Computed values

[LAK ΔSCF on r2SCAN geometries] TaN(001)/monoclinic HfO₂(001)/TaN(001), N atom (bonded to 4 Ta at 2.06 to 2.20 Å; in the electrode's outer plane) in a stack (remark: atoms' shifts narrowly missed their lab check; one small model of the interface; the stack has a lower, rebuilt form): nitrogen 1s photoelectron binding energy Eb below the Fermi level, calibrated to one experimental reference line = 397.05 eV, N 1s BE shift vs. the electrode-interior average = -0.59 eV
[PBEsol ΔSCF on r2SCAN+rVV10 geometries] bare (110) surface of rutile TiO₂, N atom (in C6H18HfN3; bonded to 2 C and Hf; N-C 1.45 Å, N-Hf 2.04 Å) of the adsorbed product of the step Hf(NMe2)4 → Hf(NMe2)3* + NMe2*, θ = 0.87 nm⁻² (remark: its lab check passed, but had no case like this; the product may have lower forms): N 1s BE (vs. E_vac of the adsorbate-free surface, one-point calibration to experiment) = 403.55 eV
[HSE06 ΔSCF on r2SCAN+rVV10 geometries] bare AlN(10-10), N atom (in C4H13N2Si; bonded to 2 C and Si, and to Al of the surface) of reacted SiH(NMe2)3 (split into C4H13N2Si (on Al and N) and C2H6N (on Al)), coverage 1.08 per nm² (remark: its lab check passed, but had no case like this; other products may be lower): N 1s BE (vs. E_vac of the adsorbate-free surface, one-point calibration to experiment) = 404.38 eV, N 1s core-level shift with respect to the substrate line = 3.26 eV
[HSE06 ΔSCF on r2SCAN+rVV10 geometries] α-cristobalite SiO₂(101) with a surface NH₂ density of 4.9 nm⁻², surface N atom (bonded to H and Si, and to Hf of the adsorbate; accepting an H bond from N; level with the adsorbate-free surface's top heavy atom) beside the adsorbed product of the step N-H* + Hf(NEtMe)4 → N-Hf(NEtMe)3* + HNEtMe, θ = 0.61 nm⁻² (remark: its lab check passed, but had no case like this; one of several forms of this termination; the surface is metastable, as it has a lower form; the product may have lower forms): N 1s BE (vs. E_vac of the adsorbate-free surface, one-point calibration to experiment) = 401.30 eV